Simulation summary

orthorhombic Pb3S2Te (space group Immm)
functional: PBEsol
ΔH_f: -0.45 eV atom⁻¹

tetragonal TaIr3Al2 (space group P4/mmm)
functional: LDA
remark: doubtful: it includes the strain energy of another functional's geometry
ΔH_f: -0.89 eV atom⁻¹